DFT results

When the F dopant at the O site of amorphous In-Zn-O with cation ratio In:Zn = 1:5 (mean over 5 sites with 4 Zn around the replaced O) is calculated with HSE06 (remark: a learned potential made the glass; not checked against measurements; some of its traps are shallow in r2SCAN, and may ionise in a larger cell), the (+1/−1) thermodynamic transition level below the conduction band edge is -1.13 eV.